Sn₄S₂TeSe, two-dimensional (2D) nanosheet; PBE; mean distance to the nearest neighbour: 2.691 Å; height between the outermost atoms: 2.998 Å; lattice constant a: 6.109 Å; mean distance from Se to its 5 nearest neighbours: 2.981 Å; mean distance from Te to its 5 nearest neighbours: 3.042 Å
AgBiS2 in R-3m, (11-20) surface, 6.1 Å film; PBE; mean distance to the nearest neighbour: 2.687 Å; distance between the film's outermost nuclei: 4.025 Å; shortest distance between two atoms: 2.642 Å
IrCoAl2 in Fm-3m, (110) surface, 16.5 Å film; PBEsol; mean distance to the nearest neighbour: 2.486 Å; distance between the film's outermost nuclei: 14.68 Å; shortest distance between two atoms: 2.412 Å
LiPd2Cu in Fm-3m, (110) surface, 8.5 Å film; PBE; mean distance to the nearest neighbour: 2.569 Å; distance between the film's outermost nuclei: 6.915 Å; shortest distance between two atoms: 2.531 Å
CaTa₂O₆(100) surface in P4₂/mnm, 7.4 Å thick; PBE; mean distance to the nearest neighbour: 1.953 Å; distance between the film's outermost nuclei: 7.285 Å; shortest distance between two atoms: 1.818 Å
HgTe in F-43m, (110) surface, 9.4 Å film; PBE; mean distance to the nearest neighbour: 2.805 Å; distance between the film's outermost nuclei: 7.595 Å; shortest distance between two atoms: 2.802 Å
AlN(110) surface in F4̄3m, 7.7 Å thick; PBEsol; mean distance to the nearest neighbour: 1.848 Å; distance between the film's outermost nuclei: 6.198 Å; shortest distance between two atoms: 1.793 Å
SnSiO₄(100) surface in P4̄2₁m, 9.1 Å thick; PBE; mean distance to the nearest neighbour: 1.764 Å; distance between the film's outermost nuclei: 8.814 Å; shortest distance between two atoms: 1.640 Å
Ba2BiTaO6 in C2/m, (010) surface, 9.1 Å film; PBE; mean distance to the nearest neighbour: 2.149 Å; distance between the film's outermost nuclei: 8.530 Å; shortest distance between two atoms: 1.874 Å
Fe₂Ni(101̄0) surface in P3̄m1, 14.0 Å thick; PBE; mean distance to the nearest neighbour: 2.420 Å; distance between the film's outermost nuclei: 12.56 Å; shortest distance between two atoms: 2.330 Å
Ge₂SSe in P2₁/m, two-dimensional (2D) nanosheet, 1-layer slab; rev-vdW-DF2; mean distance to the nearest neighbour: 2.468 Å; height between the outermost atoms: 2.504 Å; lattice constant a: 3.831 Å; lattice constant b: 4.285 Å
Sr(001) surface in Fm3̄m, 12.0 Å thick; PBE; mean distance to the nearest neighbour: 4.235 Å; distance between the film's outermost nuclei: 9.002 Å; shortest distance between two atoms: 4.235 Å
2H beta-GaSe, two-dimensional (2D) nanosheet, 4 layers thick; PBE+D3(BJ); mean distance to the nearest neighbour: 2.460 Å; height between the outermost atoms: 28.73 Å; mean spacing of the layers: 7.977 Å
CsCNS(100) surface in Pnma, 11.9 Å thick; r2SCAN; mean distance to the nearest neighbour: 1.791 Å; distance between the film's outermost nuclei: 11.65 Å; shortest distance between two atoms: 1.184 Å
GeSSe in P3m1, two-dimensional (2D) nanosheet, 3 layers thick; PBE+D3(BJ); mean distance to the nearest neighbour: 2.478 Å; height between the outermost atoms: 14.62 Å; mean spacing of the layers: 5.857 Å
CoNiSi₂(001) surface in P2₁, 13.4 Å thick; PBE; mean distance to the nearest neighbour: 2.318 Å; distance between the film's outermost nuclei: 11.96 Å; shortest distance between two atoms: 2.283 Å